Calculated properties

We ran r²SCAN disordered spins on Heusler-type trimanganese silicide (transition: Curie) and found that its mean-field Curie temperature from disordered local moments is 439 K.
When VMn2Ge in F-43m (transition: Curie) is calculated with r²SCAN disordered spins, the mean-field Curie temperature from disordered local moments is 1214 K.